First-principles data

With LAK on r2SCAN geometries, we obtain for Se-substituted InP (F-43m, P-site dopant fraction 6.25%, dopant concentration 1.2×10²¹ cm⁻³) (neutral dopants in a periodic supercell, lattice constants fixed at the undoped r2SCAN+rVV10 values, without SOC) (remark: not checked against measurements) a v_doped/v_undoped (band velocity at the Fermi surface, supercell folding corrected) of 1.01, a band-unfolding weight on the Fermi surface of 83 %, a relative Se weight in the band's Fermi-surface states of 5.2 % and a projected weight of the undoped band on the atom to be replaced, at the Fermi surface of 2.6 %.

Calculations on an isolated neutral O–Sb atom pair (lowest state found, impact parameter b = 0, vs. Ecm) with scalar-relativistic PBE0 (remark: not checked against measurements) yield a closest-approach distance at 1000 eV of 0.4701 Å and a closest-approach distance at 3000 eV of 0.3033 Å.

Calculations on an O atom (bonded to 3 Ga; 2.65 Å from the defect) at an O vacancy holding two H (charge +2; as one H on metal and a hydroxyl; the missing O was bonded to 4 Ga; nearest metals Ga at 1.8 Å, Ga at 2.1 Å, Ga at 2.2 Å, Ga at 2.4 Å and Ga at 3.3 Å) in am-Ga2O3 with HSE06 on r2SCAN geometries (remark: such values missed their lab check; a learned potential made the glass) yield a ¹⁷O QCC (C_Q) of 5.73 MHz.

Calculations on RuO4 adsorbed on dried non-crystalline SiO2 featuring exposed, strained Si sites and free OH groups at an areal density of 1.4 nm⁻² (1.45 nm² supercell, gas pressure 10 Pa) with transition-state theory on optB88-vdW//r2SCAN+rVV10 (remark: not checked against measurements; one patch of a glass that a learned potential made; the slab has a lower form) yield a base-10 logarithm of the equilibrium fractional coverage of the intact adsorbate at 250 °C, without reactions of -5.7.

Calculations on a N interstitial in Pt (platinum) (at the energy minimum of the migration path) with DFT (PBEsol) (remark: this method missed its lab check) yield an isotropic elastic dipole (positive for lattice expansion) of 19.4 eV.

With rev-vdW-DF2, we obtain for the band of the antisymmetric Si-H stretch of SiH3 bonded to Ge (2 modes per cell) at the reacting site after the step SiH3Cl(g) → SiH3* + Cl* (at neighbouring atoms of two dimers in one row (bare Ge and bare Ge)) on H/Si(001)-(2×1) (fully covered apart from the reacting sites) (cell covering 2.4 square nanometres) (remark: the product may have lower forms) an intensity-weighted average harmonic wavenumber of 2159 cm⁻¹.

Calculations on CHCOH adsorbed on Ru(10-15) with rev-vdW-DF2 yield a shortest C–Ru bond length between adsorbate and surface of 2.13 Å, a shortest H–Ru bond length between adsorbate and surface of 1.93 Å, a C-H bond length of the adsorbed species of 1.18 Å, an adsorbate C–C bond length of 1.44 Å, a C-O bond length of the adsorbed species of 1.37 Å and an O-H bond length of the adsorbed species of 0.97 Å.

With r2SCAN+rVV10, we obtain for the band of the symmetric N-H stretch of hydrogen-bonded NH2 bonded to Si (6 modes per cell) on β-Si3N4(10-10) with 4.5 NH2 and 4.5 NH per nm² (1.3 nm² cell) (remark: not checked against measurements) a per-cell infrared absorption intensity for light polarized normal to the surface of 15 km/mol.

With r2SCAN+rVV10//rev-vdW-DF2, we obtain for N2O/Ir(111) (remark: the same calculation in rev-vdW-DF2 missed its lab check) an E_ads (negative if bound) of -0.74 eV and an E_form (ref. NH3(g), H2O(g), H2(g)) of 4.14 eV.

Calculations on Re substituting for Mo at the Σ3 (111)[1-10] symmetric tilt grain boundary in bcc Mo (one Re atom per 0.17 nm² of GB area, tension normal to the GB at 0 K, lateral lattice parameters fixed, 30-site bicrystal, minimum width 4.5 Å, GB spacing 14 Å, strain relative to the length of the clean bicrystal) with r2SCAN meta-GGA (remark: not fully relaxed) yield a largest void radius at 21% strain (measured to the nearest nucleus) of 2.9 Å and a largest lateral slip between neighbouring atoms (at 21% strain) of 0.2 Å.

With harmonic transition-state theory on rev-vdW-DF2, we obtain for the surface reaction SiH3SiHSiH3_ads → SiH3SiH_ads + SiH3_ads on NbSi2(10-12), Si termination (remark: this method missed its lab check on barriers) a 200 °C forward rate constant, log10(k/s⁻¹) of 10.2, a 300 °C forward rate constant, log10(k/s⁻¹) of 10.7, a 400 °C forward rate constant, log10(k/s⁻¹) of 11.0 and a log10 kb (s⁻¹ per site, unit coverages) at 300 °C of 6.7.

With PBE0-D3(BJ), we obtain for the gas-phase reaction AlCp → Al + Cp (remark: not checked against measurements) an enthalpy of reaction at 298 K of 391.4 kJ/mol and an entropy of reaction at 298 K and 1 bar of 160 J/(mol K).

Calculations on a single As-for-Ti substitution 1.8 Å under the terminating Si plane of C54 TiSi2(111) (cell edges a₀ < b₀ < c₀, As sits off the site in the optimized structure) with BEEF-vdW on rescaled rev-vdW-DF2 geometries (remark: the same calculation in rev-vdW-DF2 missed its lab check on pure metals; the clean surface is partly reconstructed; metastable, as the impurity lies lower away from the site) yield a ΔE_sub (As from AsH3(g) − 3/2 H2(g), Ti to Ti(s)) of 2.34 eV and a segregation energy ΔE_seg referenced to a like site 4.7 Å beneath the surface (negative values favour this site) of -1.36 eV.

With ωB97M-V/SMD//B3LYP-D4, we obtain for the third intermediate in the aqueous cleavage of the Si-N bond of Si(OH)2-NH in the ring Si(OH)2NH(SiH2NH)3 (a cluster model of silicon nitride) by HF2⁻ (3 further explicit waters, etchant at 1 mol/L, associative path; at this point: adduct) a Si–N(leaving group) Wiberg bond index of 0.40, an IAO net charge q(Si) of the central atom of 1.84 e, an IAO-derived partial atomic charge on the N being displaced of -0.94 e and a Wiberg bond index of the newly formed Si–F bond of 0.48.

Calculations on one Ne atom in sp²-bonded amorphous BN (at the migration bottleneck of one glass model, inside a ring with 9 B and 9 N members, centred 2.17 Å from the nearest atom before gas insertion, tightest contact 2.36 Å from guest Ne to host N) with r2SCAN+rVV10 (remark: not checked against measurements; the glass is a bond-switching model; counted from a lower form of the glass) yield an energy barrier for diffusion along the easiest path through the glass (highest point minus lowest-energy site) of 0.65 eV.

Calculations on the gas-phase reaction cyclo[C(CH2CH3)(SiI3)CHCHCHCH] → EtCp + SiI3 with a collision-limit estimate on ωB97M-V//PBE0-D3(BJ) with Lindemann falloff (remark: not checked against measurements) yield an upper bound on the rate constant as log10(k/s⁻¹), 300 °C, 100 Pa N2 of -4.0.

Calculations on AlN (wurtzite), Li content 8.33% and V content 8.33% of cation sites (cell and ions relaxed to zero stress, one Al40Li4V4N48 SQS cell, single ferroelectric domain) with HSE06 hybrid DFT (remark: not checked against measurements; only r2SCAN+rVV10 found the lowest electronic state) yield a piezoelectric constant e33 of 1.42 C/m2, a piezoelectric constant e31 of -0.59 C/m2, a piezoelectric constant e15 of -0.18 C/m2 and a piezoelectric modulus e31,f of a laterally clamped film of -1.18 C/m2.

With HSE06 on r2SCAN geometries, we obtain for an H atom (neighbours Zn at 1.70 Å (which has 3 O), In at 1.91 Å (5 O); nearest O at 2.71 and 2.74 Å) at an O vacancy holding one H (charge -1; as H on metal; the missing O was bonded to 1 In, 1 Ga and 1 Zn; nearest metals Zn at 2.0 Å, In at 2.1 Å, Ga at 2.2 Å, Ga at 2.6 Å and Ga at 2.9 Å) in am-InGaZnO4 (remark: such values missed their lab check, which had only other elements; a learned potential made the glass; it may ionize in a larger cell; metals trap two of the electrons, and in HSE06 such forms are almost never as stable as charge +1) a C_Q(²H) of 0.068 MHz and an EFG asymmetry parameter η of 0.19.

Calculations on the NH3(a) + Cl(a) → NH2(a) + HCl(a) step at the silicon-terminated (011) plane of the MnP-type phase of RhSi (indexed with b < a < c) with rev-vdW-DF2 (remark: this method missed its lab check; a lower minimum lies just before the saddle) yield a barrier height from the separately adsorbed reactants of 1.30 eV.

Calculations on calcium-doped TiO2 anatase with interstitial hydrogen (1 Ca in place of Ti and 2 H_int in 16 formula units) (most stable configuration found, fully relaxed cell, C2 symmetry) with HSE06 on r2SCAN+rVV10 geometries (remark: not checked against measurements) yield a calculated energy gap of 3.74 eV.

With r2SCAN ΔSCF, we obtain for an O atom (bonded to 3 Hf at 2.04 to 2.11 Å; 2.5 Å from the defect's centre; 4.0 Å into the monoclinic HfO2(010) from the electrode's outer plane) at F on O's site (1.6 Å into the monoclinic HfO2(010) from the electrode's outer plane) in a stack of monoclinic HfO2(010) between TiN(001) electrodes with 7.5 more O per nm² (remark: atoms' shifts narrowly missed their lab check; one small model of the interface; the shift's zero is unsure by a few tenths of an eV) an O 1s binding energy minus its mean over atoms 3 to 5.5 Å from the metal in monoclinic HfO2(010) without the defect of 0.07 eV.

With r2SCAN ΔSCF on r2SCAN+rVV10 geometries, we obtain for a surface Al atom (bonded to 6 Ru and 4 Al, and to Br of the adsorbate; 0.1 Å below the adsorbate-free surface's top heavy atom) beside reacted HBr (split into Br (on Al and Ru) and H (on Ru)) on clean (110) surface of RuAl (surface coverage 1.00 nm⁻²) (remark: its lab check passed, but had no case like this; other products may be lower) an aluminum 2p3/2 core-electron binding energy shift (ΔCEBE) from the same level in the substrate of 0.88 eV, an Al 2p3/2 XPS shift due to initial-state effects, measured from the substrate's own peak of 0.97 eV and a screening component of the substrate-referenced aluminum 2p3/2 binding-energy shift of -0.09 eV.

With r2SCAN ΔSCF on HSE06 geometries, we obtain for a Si atom (bonded to 4 Si at 2.32 to 2.38 Å; 2.5 Å from the defect's centre; 1.4 Å into the Si from the interface) at an O vacancy with added H (charge -1; 1.1 Å into the Si from the interface) in a stack of SiO2 on Si(001) (model 2) (remark: atoms' shifts narrowly missed their lab check; one small model of the interface; the passivant doesn't stay bonded at the defect; the frozen core made Si's shifts 12% too large in test molecules) a Si 2p chemical shift relative to the same atom in the absence of the defect of -1.23 eV.

Calculations on a C atom (bonded to 2 H and C, and to Ni of the surface; one of 2 alike) of intact adsorbed C2H4 on clean (110) surface of NiAl (surface coverage 1.08 nm⁻²) with r2SCAN on r2SCAN+rVV10 geometries yield a ground-state partial charge on C from Bader analysis of -0.25 e, a Bader charge of C with the core hole (hole charge included) of -1.25 e and a Bader electron gain ΔN of the adsorbate in response to core ionization (overestimates the transferred charge) of 0.78.

Calculations on orthorhombic HfO2 (Pbcn, nonpolar) doped with 12.5 cation% V and 6.25 anion% N (cell and ions relaxed to zero stress, single Hf28V4O60N4 SQS cell) with r2SCAN+rVV10 yield an effective coordination number of N of 1.0 and a mean N bond length of 1.653 Å.

Calculations on the wet-etch step in which aqueous OH⁻ breaks the Si-O bond of SiH2(OSiH3)-OSiH3 (a cluster representing HSQ) (associative pathway, 3 additional explicit waters, etchant concentration 1 mol/L) with ωB97M-V/SMD//B3LYP-D4 (remark: this method missed its lab check) yield a Gibbs free energy of the reactant complex relative to the separated reactants at 25 °C of 38.5 kJ/mol, a free energy of TS1 (Si–O formation with H transfer) relative to the isolated reactants at 25 °C of 40.1 kJ/mol, a free energy of the adduct intermediate relative to the isolated reactants at 25 °C of -2.1 kJ/mol, a ΔG(isolated reactants → transition state 2) for cleavage of the Si–O bond at 25 °C of 16.6 kJ/mol and a Gibbs energy ΔG of the post-reactive complex relative to the reactants at infinite separation (25 °C) of -8.4 kJ/mol.

Calculations on the gas-phase dissociation Co(CO)(NO)(SMe2) → Co(CO)(SMe2) + NO with PBE0-D3(BJ)//ωB97X-D3(BJ) (remark: not checked against measurements) yield a bond dissociation energy at 0 K of 1.97 eV.

With HSE06 hybrid DFT, we obtain for nitrogen-doped t-HfO2 (P42/nmc), anion-site dopant fraction 3.12%, compensating oxygen-vacancy fraction 1.56% of O sites (unstrained Hf32O61N2 supercell) (remark: not checked against measurements; the tetragonal cell is distorted, and is tetragonal only on average) a calculated energy gap (counting any defect levels) of 5.36 eV.

Calculations on the reaction TiCp2* → Ti(cyclo[CCHCHCHCH])(Cp)* + H* on Al-terminated Al3Ti(110) with harmonic transition-state theory on r2SCAN+rVV10//rev-vdW-DF2 (remark: the same calculation in rev-vdW-DF2 missed its lab check on barriers; the barrier may be too low, as DFT didn't follow the whole path) yield a log10 kb (s⁻¹ per site, unit coverages) at 300 °C of 2.9.

With BEEF-vdW on rescaled rev-vdW-DF2 geometries, we obtain for Ge in place of one Si atom in the top plane of the Si-terminated CoSi2(111) surface (remark: the same calculation in rev-vdW-DF2 missed its lab check on pure metals; the thin clean slab is slightly more stable with its upper planes slid) a substitution energy of Ge for Si relative to bulk Ge and bulk Si of -0.05 eV and a segregation energy ΔE_seg referenced to a like site 6.1 Å beneath the surface (negative values favour this site) of -0.79 eV.

With r2SCAN meta-GGA, we obtain for a Si–Sn defect pair (Si_Hf–Sn_Hf) in monoclinic hafnium oxide (space group P21/c, monoclinic) (charge -2, atom: Sn with 7 O at 2.12 to 2.56 Å, part of the defect) a ground-state q_Bader(Sn) of 1.52 e.

Calculations on the gas-phase reaction Ir(acac)3 → Ir(acac)2(CH3) + CH3C(O)CHCO (acac: acetylacetonate) with rev-vdW-DF2//PBE0-D3(BJ) (remark: the same calculation in ωB97M-V missed its lab check on main-group barriers; a bond opens before this saddle, over an unknown barrier) yield a ΔH‡_298 (single step) of 334.8 kJ/mol.